First-principles data

Compound & Space group & System & Theory & Result \\
\hline
(010)-oriented Mn$_{6}$Co$_{5}$Ga surface & Cmmm, No. 65 & 18.1-Å-thick slab & r²SCAN & average DOS within approximately ±0.2 eV of the Fermi level 0.554 states/eV per atom; spin polarisation of the electronic states near the Fermi level -3.40 %; max. atomic spin moment m$_{s}$ 3.844 Bohr magnetons \\
(001)-oriented VAu$_{3}$ surface & P4/nmm, No. 129 & 13.3-Å-thick slab & r²SCAN & average DOS within approximately ±0.2 eV of the Fermi level 0.696 states/eV per atom \\
CrNi$_{5}$ & P4/mmm, No. 123 & - & optB86b-vdW & average DOS within approximately ±0.2 eV of the Fermi level 1.526 states/eV per atom; spin polarisation of the electronic states near the Fermi level -45.80 %; max. atomic spin moment m$_{s}$ 0.606 Bohr magnetons \\
Ni2CuAl5 & R3m & (11-20) surface, 4.2 Å film & r2SCAN+rVV10 & average DOS within approximately ±0.2 eV of the Fermi level 0.696 states/eV per atom \\
(11$\bar{2}$0)-oriented Ni$_{2}$SnSb surface & P$\bar{6}$m2, No. 187 & 7.8-Å-thick slab & r2SCAN+rVV10 & average DOS within approximately ±0.2 eV of the Fermi level 0.692 states/eV per atom \\
La$_{2}$NiCuO$_{6}$ & R$\bar{3}$, No. 148 & - & PBEsol & average DOS within approximately ±0.2 eV of the Fermi level 0.355 states/eV per atom; G$_{VRH}$ 53.71 GPa; Young's modulus (Voigt–Reuss–Hill average) 146.7 GPa; second-order elastic constant C$_{11}$ 238.5 GPa; second-order elastic constant C$_{12}$ 157.2 GPa; second-order elastic constant C$_{13}$ 136.2 GPa \\
Sc3SeS2 & Immm & (100) surface, 3.7 Å film & r2SCAN+SOC & average DOS within approximately ±0.2 eV of the Fermi level 0.591 states/eV per atom \\
ZrPdSb & Pnma & (001) surface, 11.9 Å film & HSE06 & average DOS within approximately ±0.2 eV of the Fermi level 0.504 states/eV per atom \\
HfTaGe & P4/nmm, No. 129 & - & PBEsol & average DOS within approximately ±0.2 eV of the Fermi level 0.395 states/eV per atom \\
(11$\bar{2}$0)-oriented NiAuSnSb surface & P3m1, No. 156 & 4.1-Å-thick slab & r²SCAN & average DOS within approximately ±0.2 eV of the Fermi level 0.545 states/eV per atom \\
Nb$_{2}$C (niobium hemicarbide) & P$\bar{3}$m1, No. 164 & (11$\bar{2}$0) facet, 7.8-Å-thick slab & optB88-vdW & average DOS within approximately ±0.2 eV of the Fermi level 0.616 states/eV per atom \\
PtNi$_{2}$ & C2/m, No. 12 & - & LDA & average DOS within approximately ±0.2 eV of the Fermi level 1.663 states/eV per atom; spin polarisation of the electronic states near the Fermi level -61.67 %; max. atomic spin moment m$_{s}$ 0.675 Bohr magnetons \\